DFT results

* Co9Ti3Si16B2O50 in P-1, no. 2: r2SCAN+U+rVV10 bulk modulus 83 GPa
* YCu2O4 in C2/c, no. 15: r2SCAN+U bulk modulus 173 GPa
* CaMg15Ge16AsN31 in P1, no. 1: r2SCAN bulk modulus 150 GPa
* Zr8CoNi3Pd4Sn8 in I-4m2, no. 119: r2SCAN bulk modulus 128 GPa
* NaNbN2 in Pna21, no. 33: r2SCAN bulk modulus 68 GPa
* Fe2CrV3O12 in P-1, no. 2: r2SCAN+U bulk modulus 103 GPa
* Na5WSbSe8 in Fdd2, no. 43: r2SCAN+rVV10 bulk modulus 20 GPa
* K3MoO5 in P4/nmm, no. 129: r2SCAN+U bulk modulus 31 GPa
* TlSc8Se3S9 in Pm, no. 6: r2SCAN bulk modulus 49 GPa
* CaIr2P2 in P3221, no. 154: r2SCAN bulk modulus 149 GPa
* Cu29Be3Ge4 in C2/m: r2SCAN bulk modulus 154 GPa
* magnesium metavanadate in Pbca, no. 61: r2SCAN+U bulk modulus 62 GPa
* MgFe2Ir4Al in P4/mmm: r2SCAN bulk modulus 232 GPa
* Ba8Ta14WTcO48 in P312: r2SCAN bulk modulus 96 GPa
* Os2GaAl3 in C2, no. 5: r2SCAN+rVV10 bulk modulus 210 GPa
* Y2CF2 in P-3m1, no. 164: r2SCAN bulk modulus 124 GPa